## C in Fd-3m, No. 227, substitutional Ag (Ag_C), spin magnetic moments of 1 and 2 μB in charge states +2 and +1, respectively
HSE06 results
remark: the spin is unsure; such values missed their lab check
full width at half maximum of the emission band at 0 K for electron capture at charge +2: 0.17 eV

## the reactant complex of the gas-phase protolysis Sc(NH2)2Br + NH3 → Sc(NH2)3 + HBr, singlet
r2SCAN-D4//ωB97X-D3(BJ) results
remark: not checked against measurements
relative enthalpy ΔH at 298 K (isolated reactants taken as zero): -116.1 kJ/mol

## reaction [Al(N(CH3)2)3]2(g) + 1/2 [NiCl2]2(g) → Ni(s) + 2 Al(N(CH3)2)2Cl(g) + 2 CH3NCH2(g) + H2(g)
ωB97M-V with measured sublimation enthalpies results
remark: this method missed its lab check
heat of reaction at 298 K (ΔH): 2.02 eV

## gas-phase dissociative ionization e⁻ + Pt(MeCp)Me2(NH2) → Pt(MeCp)Me(NH2)⁺ + CH3 + 2 e⁻
PBE0-D3(BJ)//ωB97X-D3(BJ) results
remark: not checked against measurements
thermodynamic threshold (T = 0 K): 7.99 eV

## adsorbate-free Ir(111) surface, ordered monolayer of the phosphonic acid C6H2F5O3P (R-PO(OH)2 → RPO3H* + ½ H2, R = pentafluorophenyl), grafting density 3.93 molecules/nm², 2 per simulation cell
optB88-vdW on rev-vdW-DF2 geometries results
remark: not checked against measurements; noisy by about 0.05 eV
substrate work function before coating: 5.77 eV

## clean aluminum (111) surface, reaction CoCp(CO)2 → Co(C5H5)(CO)* + CO* (dissociative adsorption), lateral cell area of 1.10 nm²
RPBE//r2SCAN+rVV10 results
remark: not checked against measurements
E_ads of the unreacted molecule (negative = bound): -0.07 eV
reaction energy with the separated reactants as the zero of energy, to the product: 0.55 eV
reaction energy at the most stable site found, from separated reactants to product: 0.45 eV

## slab model of the monoclinic ZrO2 (001) surface (P21/c, free-standing, 6 cation layers), 2×1 cell, bare faces, 2 aluminum in place of zirconium and 1 oxygen vacancy per 54 Å² cell, dopants in the middle layers
r2SCAN+rVV10 results
remark: not checked against measurements; the doped film is only metastable
mean CN_eff(Al): 4.0
average bond length around aluminum: 1.787 Å
average q_Bader(Al): 2.49 e
minimum distance between aluminum atoms: 4.61 Å
minimum distance between Al and the oxygen vacancy: 2.59 Å
bond-vector change averaged over bonds far from the dopants: 0.10 Å

## wet-etch step in which H3PO4 in water breaks the Si-N bond of the SiCN cluster model SiF3-NHSi(CH3)3, 3 extra explicit H2O, [etchant] = 1 M, associative pathway
PBE0-D3(BJ)/SMD//B3LYP-D4 results
remark: this method missed its lab check
Gibbs free energy of the fourth intermediate (adduct) relative to the separated reactants at 25 °C: -30.2 kJ/mol
ΔG of the product complex vs. separated reactants (25 °C): -61.5 kJ/mol

## individual Cu adatom on top of the second pseudomorphic Cu layer on W(110)
RPBE results
remark: the same calculation in r2SCAN+rVV10 missed its lab check on metal adatoms; a lower site may have been missed; the adatom is partly embedded, or the surface buckles under it; the added element's arrangement is assumed
adsorption energy referenced to the isolated gas-phase atom (negative if bound): -2.451 eV

## amorphous In-Ga-Zn oxide (In:Ga:Zn = 1:2:1), O atom (bonded to 1 In and 2 Ga at 1.85 to 2.18 Å), defect-free, quenched sample 6
r2SCAN results
remark: such values missed their lab check; a learned potential made the glass
C_Q (e²qQ/h) of ¹⁷O: 5.63 MHz
asymmetry η_Q of the quadrupole coupling tensor: 0.26

## amorphous Al2SiO5, reaction Al-O + HBr → Al-Br + H-O of one molecule with one Al-O bond, at one 2.09 Å bond picked for a low transition state, with the attacked Al bonded to 5 O, and the leaving O to 1 Si and 2 Al at angles of 92° and 132° to the bond
r2SCAN on r2SCAN+rVV10 geometries results
remark: barely checked against measurements; a learned potential made the glass; probably about 0.2 eV too low, to judge by coupled cluster on molecules; the search is unsure in glasses with a metal
saddle-point energy (isolated molecule + pristine glass taken as zero): 0.50 eV
activation energy relative to the molecule's lowest-energy state next to the bond: 0.74 eV

## ZrSiO4 in I4_1/amd, No. 141, Re dopant on a Zr site (Re_Zr)
r2SCAN with HSE06 band edges results
remark: spin-orbit coupling matters here, and is left out; less sure for a partly filled d or f shell; a charge may not be stable; the carriers may be the host's own; the host's gap may be too narrow
(2-/3-) triple acceptor level above the valence band: 6.31 eV
(2-/3-) triple acceptor level below the conduction band: 0.13 eV

## diamond-cubic Ge in Fd-3m, S on Ge's site next to a vacancy of Ge, at the measured lattice, charge +1, spin 1/2, about Cs symmetry, nucleus: Ge with 4 Ge at 2.44 to 2.48 Å, 2.48 Å from the atom with the most spin, mean of 2 alike
r2SCAN on HSE06 geometries results
remark: probably depends on the cell's size; sensitive to the k-mesh
integrated spin magnetization in the atom's Voronoi volume: 0.042 electrons

## CuCl(110) surface, reaction Cu* + Cl* + 2 PMe3(g) → Cu vacancy + CuCl(PMe3)2(g) at a top Cu atom (originally bonded to 3 Cl), A = 1.60 nm² per surface cell
rev-vdW-DF2//r2SCAN+rVV10 results
remark: not checked against measurements; the whole slab distorted, so it may not be the real surface
overall reaction energy, normalised to the number of atoms removed: -0.56 eV

## bare Rh(111), ordered monolayer of the carboxylic acid C9H18O2 (R-COOH → RCOO* + ½ H2, R = octyl), 4.02 molecules per nm², 1 per cell
optB88-vdW on rev-vdW-DF2 geometries results
remark: this kind of calculation missed its lab check; such changes were mostly too negative; noisy by about 0.05 eV
work function change upon coating: -1.37 eV

## surface reaction TaF5_ad → TaF4_ad + F_ad on Si-terminated TaSi2(10-12) in the presence of 13.8 coadsorbed H per nm², lateral cell area: 1.53 nm²
rev-vdW-DF2 results
remark: this method missed its lab check on clean surfaces' barriers; the layer rearranges into a higher form than its reference, and a lower one may exist; it binds differently on the clean surface
ΔE_TS relative to the clean surface (gas-phase reference for both): 0.60 eV

## F segregant at the Ti-terminated Al(111)/TiN(111) coincidence interface, most favorable segregation site, 1 solute per 0.90 nm², supercell with 13:12 surface cells, rotation angle 16.1°, in-plane strains in TiN of -1.7% and -1.7%
r2SCAN results
remark: an idealized interface, with no sites tried inside the TiN
nearest Al neighbor distance of the F solute: 1.72 Å
Hirshfeld-partitioned magnetic moment of solute F: 0.00 μ_B
V_Voronoi of the F solute: 16.9 Å^3

## MoP in P-6m2, No. 187, vacancy-assisted Ir migration, on the P sublattice, in a pair with one P vacancy
RPBE on r2SCAN geometries results
remark: not checked against measurements; the host rearranges differently round the pair and the lone vacancy
vacancy–solute binding energy, positive for attraction: 0.48 eV

## AlN(0001) after 1.0 HF per nm² adsorb on a surface having three Al–OH and one Al–H2O per four top-layer Al atoms, A = 1.00 nm² per surface cell
HSE06//r2SCAN+rVV10 results
remark: a rebuilt layer, which a real surface needn't reach; the polar slab has an unscreened field; the starting surface has a lower form
surface-modification-induced change in vacuum level relative to the electrostatic potential at the slab center: 0.69 eV

## Ga vacancy near the pseudomorphic Al0.25Ga0.75N/GaN(0001) interface, 6.1 Å deep in Al0.25Ga0.75N, from interface 2 (N-polar (000-1) GaN against Al0.25Ga0.75N), 4-fold N coordinated
TASK results
remark: one site in one model; the defect moves or rebonds away from this site; includes a wider rearrangement of the stack; not converged with the cell's size; the same calculation in HSE06 missed its lab check
effective correlation energy U_eff at charge state +3: 1.01 eV

## m-ZrO2(001) with a bridging OH density of 7.5 nm⁻², etch step *Zr + *OH + HF(g) + NH3(g) → *Zr-F + H2O(g) + NH3(g) (HF turning OH into H2O, with NH3 as the proton's relay), 1.07 nm² slab model
r2SCAN+rVV10 results
ΔE_ZPE (coadsorption of both molecules, before reaction): 0.16 eV
zero-point vibrational energy (ZPVE) correction to the reaction energy, with reactants and products at infinite separation: -0.02 eV

## TiI4 adsorbed on the Al-terminated (110) face of Al3Ti after preadsorption of 7.1 CH3 species per nm², lateral cell area: 1.4 nm²
rev-vdW-DF2 results
remark: the layer has a lower arrangement that the search missed; the search may have missed a lower arrangement of the layer; the layer is metastable
ΔΦ (after minus before adsorption): 0.10 eV
maximum harmonic vibrational wavenumber of the adsorbate: 318 cm^-1

## TiAlN2 in I4_1/amd, No. 141, B trapped at a vacancy of N, B next to 3 Ti and 3 Al, including the vacancy's formation, B taken from α-rhombohedral B, removed N referred to the pure element
r2SCAN results
remark: not checked against measurements
dissolution energy neglecting zero-point vibrations: 3.79 eV

## gaseous W(CO)4(PMe3)⁺, doublet, cation of: tetracarbonyl(trimethylphosphine)tungsten
ωB97X-D3(BJ) results
stockholder (Hirshfeld) charge on W: 0.24 e
lowest CO ligand charge (Hirshfeld): 0.05 e
highest net charge on an individual carbonyl ligand from Hirshfeld population analysis: 0.12 e
trimethylphosphine ligand Hirshfeld charge: 0.48 e
integrated spin density on the W atom (Hirshfeld partitioning): 0.66
lowest net spin N_α − N_β on one CO ligand (Hirshfeld partitioning): 0.00